DFT results

Compound  Space group  System  Functional  Remark  Surface energy γ relative to the bulk crystal and gas-phase H2 [J m⁻²]
(010) Si2GeSn surface  Fmm2  hydrogen-terminated film, 9.7 Å thick  r²SCAN+SOC  doubtful: it includes the strain energy of another functional's geometry  0.300